r²SCAN+rVV10 predicts that Cu2BeSnTe4 [I-4] has a basal-plane hole effective mass of 0.41 m_0 and a mh* (∥ c) of 0.43 m_0.

r²SCAN gives ZnPtZrMg [F-43m, cubic] a dNN(Mg–Pt) of 2.82 Å, a dNN(Zr–Pt) of 2.82 Å and a dNN(Zr–Zn) of 2.82 Å.